Computed values

uncoated wurtzite-phase ZnO (10-10), ordered monolayer of the thiol C6HF5S (R-SH → RS* + H*, R = pentafluorophenyl, H* on a surface anion), 3.98 molecules per nm², 2 per cell | BEEF-vdW on rev-vdW-DF2 geometries (remark: not checked against measurements) | reaction energy per molecule relative to the uncoated surface and gas-phase molecules (negative = favorable): -1.95 eV
rhombohedral TiBaO3, Si interstitial (Si_i), with the pure elements as reservoirs | DFT-HSE06 (remark: a lower state may be missing; not checked against measurements) | defect formation enthalpy with the Fermi energy at midgap: -0.35 eV | q minimizing the formation energy E_f(q) at E_F = E_g/2 above the VBM: 4 e | formation energy at the VBM for charge state +4: -8.67 eV | formation energy at the VBM for charge state +2: -2.64 eV